Calculations on R8 Ge with PET-OMat-S (machine-learned potential) yield an energy relative to the P43212 structure of -5.71 meV/atom. With r2SCAN, we obtain for fluorite-type SiO$_{2}$ (space group Fm$\bar{3}$m, No. 225) (remark: doubtful: it includes the strain energy of another functional's geometry) an energy relative to the P43212 structure of 1296 meV/atom.